When CuCo₃ (P6̄m2, #187) is calculated with GGA-PBEsol, the volume is 10.6 Å³ per atom.

We ran GGA-PBEsol on Co₅FeMn₂Hf₄ (C2/m, #12) and found that its volume is 13.3 Å³ per atom.